Simulation summary

A neutral C vacancy (site 3 of 3) in GeSi5C5Sn (Cm) (36-atom cell, from the pure elements) was studied in PET-OMat-S+D3(BJ) (machine-learned potential), where its E_f equals 0.39 eV. Neutral iron on the cobalt site in Co3Fe intermetallic (Pm-3m) (32-atom supercell, Co-rich conditions) was studied in MACE-MPA-0 (machine-learned potential), where its E_f equals -0.03 eV. Within MACE-MPA-0+D3(BJ) (machine-learned potential), a neutral O vacancy in Sb2OTe2 (C2/m) (30-atom cell, from the pure elements) is found to have an E_f of 3.02 eV. Within GGA-PBE, neutral tellurium on the mercury site (next to 3 Se and 1 Te) in Cd2Hg2SeTe3 (R3m) (32-atom supercell, elemental reference states) is found to have an E_f of 1.45 eV. A neutral Ge vacancy (next to 1 C) in Ge3C (P3m1) (36-atom cell, Ge-rich) was studied in PET-MAD-S 1.6 (machine-learned potential), where its E_f equals 0.23 eV. Within PET-OMat-S (machine-learned potential), a neutral vacant indium site in indium gallium aluminum arsenide In2GaAl3As6 (C2/m) (36-atom supercell, elemental reference states) is found to have an E_f of 0.86 eV. A neutral vacant tantalum site in TaCr2 intermetallic (P63/mmc) (36-atom supercell, Ta-rich conditions) was studied in GGA-PBEsol, where its E_f equals 4.95 eV. A neutral interstitial boron atom in cobalt palladium telluride CoPdTe4 (P2/m) (biaxially strained by -1.6% in (001) (hexagonal {10-10}), supercell of 24 atoms, referenced to the elemental phases) was studied in GGA-PBE (remark: doubtful: it includes the strain energy of another functional's geometry), where its E_f equals 2.49 eV.